Calculated properties

At the r2SCAN level, orthorhombic SrBi in Cmcm, No. 63 shows a computed band-gap energy of 0.00 eV. According to r2SCAN, MnPt4 in I4/m has a total magnetic moment per atom of 0.00 μB per atom. According to r2SCAN+rVV10, Ba2MgGe2 in P4/mbm has a largest atomic magnetic moment of 0.06 Bohr magnetons, a saturation magnetic polarisation J<sub>s</sub> of 0.03 T, a modulus of the electron spin polarization P(E<sub>F</sub>) of 57 % and an energy change from FM to the most stable non-FM ordering of 26 meV per magnetic atom. According to r2SCAN, tetragonal NaCu<sub>2</sub>SbS<sub>4</sub> in I-42m, No. 121 has an ion-clamped dielectric constant of 9.23, a minimum optical vibrational frequency of 60 cm⁻¹, a wavenumber of the highest vibrational mode at the Brillouin zone center with TO–LO splitting of 356 cm⁻¹ and a frequency of Cu vibrating in phase with its periodic images of 114 cm⁻¹.